## Ag at the symmetric Σ5 (210)[001] tilt GB in Mo (bcc), with 1.13 solute atoms per square nanometre
DFT (PBEsol) results
remark: the same calculation in r2SCAN missed its lab check
segregation energy from its most stable site in bulk Mo (negative if bound) (most stable site): -1.08 eV